DFT results

LaIrSbO6 (#149) (-3% biaxial strain parallel to (0001)) was studied in PBEsol+SOC, where its net magnetic moment equals 0.04 μB/atom.